LiLa2FeO6 (R-3), -0.75% uniaxial strain along [0001] by HSE06 (remark: not the ground state) -> volume per atom 11.1 Å³/atom
TaPd12 (Im-3) by r2SCAN -> volume per atom 15.6 Å³/atom